First-principles data

Al(CH₃)₂Cl* + ZrBr₄* → Al(CH₃)₂BrCl* + ZrBr₃* on the Al-terminated (110) surface of D0₂₃ ZrAl₃ by rev-vdW-DF2 (remark: this method puts whole depositions too far uphill) => reaction energy (each species adsorbed separately) 0.81 eV